Calculated properties

[r²SCAN+rVV10] BaAg2SiTe2Se2 (C2): calculated VBM–CBM gap = 0.35 eV
[r²SCAN] CrNiRh (Imm2): calculated VBM–CBM gap = 0.00 eV
[HSE] FeO (C2/m): calculated VBM–CBM gap = 2.22 eV
[r²SCAN+rVV10] La3AlTiSe7 (P6_3): calculated VBM–CBM gap = 0.27 eV
[HSE] GdAtBr2 (C2/m): calculated VBM–CBM gap = 3.76 eV
[r²SCAN] CuFe3Cr8S16 (P-4m2): calculated VBM–CBM gap = 0.00 eV
[r²SCAN] CePdPb (P-62m): calculated VBM–CBM gap = 0.00 eV
[HSE] Na2TlFeF6 (R3): calculated VBM–CBM gap = 4.18 eV